## bilayer of GaSe-type GaInS2 (S-In-Ga-S from the bottom) on ZrS2 sliding from AbC AbbA to AbC BccB stacking, sites lettered from the bottom, anions in capitals, strained to a common lattice
optB86b-vdW results
remark: not checked against measurements
lattice constant a: 3.688 angstrom
shift in the vacuum electrostatic potential step, Δ(V_above − V_below): -15.7 mV
switchable P_2D (half the absolute change in vertical dipole per area): 0.069 pC/m
peak interlayer shear stress (out of AbC AbbA stacking): 373 MPa

## bilayer of GaSe-type Ga2SSe (S-Ga-Ga-Se from the bottom) sliding from AbbA BccB to AbbA CaaC stacking, sites lettered from the bottom, anions in capitals
DFT (LDA) results
remark: not checked against measurements
a (fixed at the monolayer value): 3.620 angstrom
shift in the vacuum electrostatic potential step, Δ(V_above − V_below): 48.9 mV
switchable P_2D (half the absolute change in vertical dipole per area): 0.217 pC/m
sliding barrier (out of AbbA BccB stacking): 15.65 meV per unit cell
sliding barrier per area (out of AbbA BccB stacking): 1.379 meV/Å²
sliding barrier (out of AbbA CaaC stacking): 11.93 meV per unit cell

## bilayer of ZrSSe (Se-Zr-S from the bottom) on ZrSSe (S-Zr-Se from the bottom) sliding from AbC AcB to AbC BaC stacking, sites lettered from the bottom, anions in capitals
optB86b-vdW results
remark: not checked against measurements
a (fixed at the monolayer value): 3.708 angstrom
shift in the vacuum electrostatic potential step, Δ(V_above − V_below): -185.6 mV
switchable P_2D (half the absolute change in vertical dipole per area): 0.822 pC/m
2D elastic stiffness constant C11 of the monolayer: 72.4 N/m
2D elastic stiffness constant C12 of the monolayer: 14.6 N/m

## α-In2Se3-prototype In2S3 bilayer (top layer fourfold side up, bottom layer fourfold side down) sliding from AbBcA BaCcB to AbBcA CbAaC, under a vertical pressure of 4 GPa, sites lettered from the bottom, anions in capitals
rev-vdW-DF2 results
remark: not checked against measurements; a layer's own planes slip at some shifts, so it may keep its form only by symmetry
a (fixed at the monolayer value): 3.891 angstrom
shift in the vacuum electrostatic potential step, Δ(V_above − V_below): -52.6 mV
switchable P_2D (half the absolute change in vertical dipole per area): 0.233 pC/m

## bilayer of GaSe-type Ga2SSe (Se-Ga-Ga-S from the bottom) on PtSe2 sliding from AbC AccA to AbC BaaB stacking, sites lettered from the bottom, anions in capitals, strained to a common lattice
rev-vdW-DF2 results
remark: not checked against measurements
lattice constant a: 3.702 angstrom
shift in the vacuum electrostatic potential step, Δ(V_above − V_below): -120.1 mV
switchable P_2D (half the absolute change in vertical dipole per area): 0.532 pC/m

## bilayer of WSSe (Se-W-S from the bottom) on WSSe (S-W-Se from the bottom) sliding from AbA BcB to AbA CaC stacking, under a vertical pressure of 2 GPa, sites lettered from the bottom, anions in capitals
rev-vdW-DF2 results
remark: not checked against measurements
a (fixed at the monolayer value): 3.234 angstrom
shift in the vacuum electrostatic potential step, Δ(V_above − V_below): 123.9 mV
switchable P_2D (half the absolute change in vertical dipole per area): 0.548 pC/m
2D elastic stiffness constant C11 of the monolayer: 137.3 N/m
2D elastic stiffness constant C12 of the monolayer: 26.4 N/m

## ZrSSe (Se-Zr-S from the bottom) on SnSe2 bilayer sliding from AbC AcB to AbC BaC stacking, sites lettered from the bottom, anions in capitals, strained to a common lattice
rev-vdW-DF2 results
remark: not checked against measurements
lattice constant a: 3.772 angstrom
shift in the vacuum electrostatic potential step, Δ(V_above − V_below): -146.4 mV
switchable P_2D (half the absolute change in vertical dipole per area): 0.648 pC/m

## a parallel bilayer of MoSi2N4 sliding from AbBcBbA BcCaCcB to AbBcBbA CaAbAaC stacking, at -4% biaxial strain, sites lettered from the bottom, anions in capitals
DFT (LDA) results
remark: not checked against measurements
lattice parameter fixed to that of the isolated monolayer at the same strain: 2.763 angstrom
shift in the vacuum electrostatic potential step, Δ(V_above − V_below): -159.9 mV
switchable P_2D (half the absolute change in vertical dipole per area): 0.708 pC/m
barrier height along the sliding path: 6.50 meV per unit cell
interlayer slip barrier per unit interface area: 0.982 meV/Å²
ideal interlayer shear strength: 310 MPa

## monolayer Ga2S2Se in the α-In2Se3 structure with atomic sequence S–Ga–S–Ga–Se from bottom to top, relaxed from a polar start, fourfold metal below and sixfold above
r2SCAN+rVV10 results
lattice constant a: 3.661 angstrom

## 6-layer stack of MoS2 in AbA BcB CaC AbA CaC AbA stacking, sites lettered from the bottom, anions in capitals
rev-vdW-DF2 results
remark: not checked against measurements
a (fixed at the monolayer value): 3.163 angstrom
electrostatic potential jump from the vacuum below to the vacuum above: -189.9 mV
out-of-plane dipole moment per unit area P_2D (positive upward): -1.681 pC/m

## a bilayer of WSiGeN4 (N-Ge-N-W-N-Si-N from the bottom) on WSiGeN4 (N-Si-N-W-N-Ge-N from the bottom) sliding from AbBcBbA BcCaCcB to AbBcBbA CaAbAaC stacking, sites lettered from the bottom, anions in capitals
DFT (LDA) results
remark: not checked against measurements
a (fixed at the monolayer value): 2.932 angstrom
shift in the vacuum electrostatic potential step, Δ(V_above − V_below): -185.1 mV
switchable P_2D (half the absolute change in vertical dipole per area): 0.820 pC/m
barrier height along the sliding path: 11.82 meV per unit cell
interlayer slip barrier per unit interface area: 1.587 meV/Å²
ideal interlayer shear strength: 476 MPa

## a bilayer of GaSe-type GaInTe2 (Te-Ga-In-Te from the bottom) sliding from AbbA BaaB to AbbA CbbC stacking, sites lettered from the bottom, anions in capitals
optB86b-vdW results
remark: not checked against measurements
a (fixed at the monolayer value): 4.192 angstrom
shift in the vacuum electrostatic potential step, Δ(V_above − V_below): -22.0 mV
switchable P_2D (half the absolute change in vertical dipole per area): 0.098 pC/m